First-principles data

| formula | space group | case | method | remark | result |
|---|---|---|---|---|---|
| Ir2La3 | No. 148 | - | DFT (r2SCAN) | - | lattice constant a 8.914 Å; lattice constant c 17.52 Å |
| Au2CuMg3Ba3 | No. 189 | - | DFT (PBEsol) | - | theoretical band gap 0.00 eV |
| Zn3RuLa2 | No. 166 | V_Zn^0 defect, 24-atom supercell | BEEF-vdW | - | density of states within about 0.4 eV of the Fermi level 0.825 states/eV per atom |
| GeSi2 | I41/amd | (101) surface, 15.2 Å film, hydrogen-capped | DFT-LDA | - | electron affinity 3.83 eV |
| Cu2YLaO2Te2 | No. 99 | P_Te defect (site 2 of 2), site fraction 1/8 | DFT (r2SCAN) | - | lattice constant a 4.066 Å; lattice constant c 9.280 Å; mean distance from the doped site to its 4 nearest neighbours 2.316 Å; change in volume per atom -1.942 % |
| Al6C3N2 | No. 166 | F_C defect (6-fold site), site fraction 1/12 | DFT (r2SCAN) | doubtful: a label or description may not fit the structure that was computed | mean distance from the doped site to its 6 nearest neighbours 2.243 Å |
| AuCuCs2I6(100) slab | No. 139 | thickness t = 16.1 Å | vdW-DF2 | - | electron affinity 5.08 eV |
| Sc5Se4S | No. 71 | - | PET-MAD-S 1.6 (machine-learned potential) | without LO-TO splitting | highest zone-center phonon 325 cm-1 |
| In2K2I5Br | No. 1 | - | DFT-LDA | doubtful | electron effective mass 0.45 m_e |
| Cr3Si-type PtTi3 | - | Ir_Ti defect, site fraction 1/24 | hybrid DFT (HSE06) | - | substitution energy -1.71 eV |
| Al3Cu2Sr | No. 63 | - | DFT (PBEsol) | - | density of states within about 0.4 eV of the Fermi level 0.244 states/eV per atom |
| Zn4PtY5(110) slab | No. 123 | thickness t = 7.5 Å | DFT-LDA | doubtful: it includes the strain energy of another functional's geometry | surface energy 1.43 J/m2 |